DFT results

Crystal & Space group & System & Method & Result & measured \\
\hline
antiperovskite Mn$_{4}$N & - & - & r²SCAN & magnetic moment per atom 1.2 μB per atom & saturation moment per atom = 0.24 μB (0 K, magnetization) \\
orthorhombic Mn$_{2}$C & Pnnm, No. 58 & - & r²SCAN & theoretical density 6.39 g/cm³; energy relative to competing phases -14 meV per atom; E$_{coh}$ per atom 4.77 eV/atom; density of states at the Fermi level 0.45 per eV per atom & - \\
tetragonal Na$_{2}$CaBiH & P4/mmm, No. 123 & - & HSE & formation enthalpy -0.6 eV/atom & - \\
CeNa$_2$F$_6$ & P321, no. 150 & - & r²SCAN & K$_{0}$ 58 GPa & - \\
rhombohedral Ba$_{6}$EuS$_{7}$ & R$\bar{3}$, No. 148 & - & GGA-PBE & maximum local moment m$_{max}$ 6.77 Bohr magnetons; magnetisation μ$_{0M}$ 0.18 T; abs(P(E$_{F}$)) 79 %; energy by which FM order is favored over the best competing order 1 meV per magnetic atom & - \\
orthorhombic LiCrO$_{2}$ & Cmc2$_{1}$, No. 36 & species: Li & r2SCAN+U & reaction energy for loss of lithium as a solid 3.30 eV per Li atom; first-step mass loss due to Li release 4.6 % & - \\
RbAuO & I4/mmm & - & GGA-PBE & theoretical density 6.51 g/cm³; energy relative to competing phases -76 meV per atom; E$_{coh}$ per atom 3.16 eV/atom & - \\
tetragonal KTlSe$_{2}$ & I4/mcm, No. 140 & - & GGA-PBE & theoretical density 5.37 g/cm³; energy relative to competing phases -1 meV per atom; E$_{coh}$ per atom 2.68 eV/atom & - \\
orthorhombic Mn$_{3}$Zn & Cmcm, No. 63 & - & r²SCAN & formation enthalpy -0.1 eV/atom & - \\
tetragonal OsOCl$_{4}$ & I4, No. 79 & - & GGA-PBE & theoretical density 2.82 g/cm³; E$_{coh}$ per atom 3.46 eV/atom & - \\
orthorhombic FrMnF$_{6}$ & Pbca, No. 61 & - & r2SCAN+U & theoretical density 4.57 g/cm³; energy relative to competing phases 44 meV per atom & - \\
scacchite (MnCl$_{2}$) & R$\bar{3}$m, No. 166 & - & r2SCAN+U+rVV10 & maximum local moment m$_{max}$ 4.50 Bohr magnetons; magnetisation μ$_{0M}$ 0.00 T; energy by which FM order is favored over the best competing order -1 meV per magnetic atom & - \\
rhombohedral CsSc(SeO$_{3}$)$_{2}$ & R$\bar{3}$m, No. 166 & - & GGA-PBE & theoretical density 3.78 g/cm³; energy relative to competing phases 6 meV per atom; E$_{coh}$ per atom 4.62 eV/atom & - \\
tetragonal B$_{2}$O$_{3}$ & I$\bar{4}$2d, No. 122 & - & DD-r2SCANH & difference between the lowest direct and fundamental band gaps (E$_{dir}$ − E$_{g}$) in DD-r2SCANH 0.00 eV & - \\
monoclinic Li$_{2}$FeSiO$_{4}$ & P2$_{1}$/m, No. 11 & - & r2SCAN+U & maximum local moment m$_{max}$ 3.45 Bohr magnetons; magnetisation μ$_{0M}$ 0.00 T; energy by which FM order is favored over the best competing order -3.7 meV per magnetic atom & - \\
KMnO2 & Pmmn & - & r2SCAN+U & atomic volume 13 Å3/atom & - \\
tetragonal Pb$_{4}$SnTe$_{5}$ & I4/mmm, No. 139 & - & HSE & calculated minimum direct band gap 0.84 eV & Pb0.8Sn0.2Te (alloy, Fm-3m): band gap = 0.21 eV (300 K, p-type, electrolyte contact, near-surface region, capacitance-voltage extrapolation) \\
triclinic ordered As$_{2}$Te$_{0.5}$Se$_{2.5}$ & P1, No. 1 & - & HSE & calculated energy band gap 1.3 eV & As2Te0.5Se2.5 (alloy, amorphous): optical gap = 1.13 eV (298 K, photon energy where absorption coefficient is about 8 cm-1, optical transmission) \\
monoclinic NaNiO$_{3}$ & P2/m, No. 10 & - & r2SCAN+U & formation enthalpy -1.0 eV/atom & - \\
hexagonal LiLa$_{3}$Sb$_{2}$Te$_{3}$ & P6$_{3}$/mcm, No. 193 & - & GGA-PBE & theoretical density 6.69 g/cm³; energy relative to competing phases 14 meV per atom; E$_{coh}$ per atom 4.31 eV/atom; density of states at the Fermi level 0.17 per eV per atom & - \\
KCoMn2O6 & Cmcm & - & r2SCAN+U & atomic volume 13 Å3/atom & - \\
Li3AlF6 & R3 & - & HSE & calculated energy band gap 10.9 eV & - \\
hexagonal ZrOs$_{2}$ & P6$_{3}$/mmc, No. 194 & - & r²SCAN & modulus of rigidity 97 GPa; modulus of elasticity in tension 261 GPa & - \\
cubic Ba$_{2}$GaTaO$_{6}$ & Fm$\bar{3}$m, No. 225 & - & HSE & calculated minimum direct band gap 5.52 eV & - \\